First-principles data

Compound & Space group & Method & Remark & Formation energy [eV per atom] \\
\hline
YLuGa2Te6 & Cm, No. 8 & vdW-DF-cx & doubtful: it includes the strain energy of another functional's geometry & -0.78 \\
WMoPtNi & Pmmm & GGA-PBEsol & - & -0.13 \\
Cd4SSeTe2 & I-42m & PET-MAD-S 1.6 (machine-learned potential) & - & -0.66 \\
WTaGeSi3 & Amm2, No. 38 & r²SCAN+SOC & - & -0.23 \\